DFT results

r²SCAN predicts that Mn at the Σ5 (310)[001] symmetric tilt grain boundary in fcc Ir (most stable site, one solute atom per 0.94 nm²) has a shortest Mn-Ir distance from the solute of 2.74 Å, a Bader charge of the Mn solute of 1.05 e, a Hirshfeld magnetic moment of the Mn solute of 3.89 μB and a Voronoi volume of the Mn solute of 17.2 Å³.